DFT results

[HSE] NbP₂S₈ (101) in P-4n2, S (out of PS) termination above P, from the bulk band edges: ionisation energy = 6.19 eV
[r²SCAN+U] CrScF₆ (100) in Fm-3m, F termination above ScCrF₄, from the bulk band edges: ionisation energy = 8.91 eV
[HSE] Mn₂ZnF₆ (001) in P4₂/mnm, MnF₂ termination above MnF₂, from the bulk band edges: ionisation energy = 6.41 eV
[HSE] Ca₂CuO₃ (dicalcium cuprate) in Immm, (101) slab, Ca termination above O, from the bulk band edges: ionisation energy = 2.94 eV